Calculated properties

Calculations on CsLi2As (Pmmn) with LDA yield an energy of formation of -0.64 eV per atom.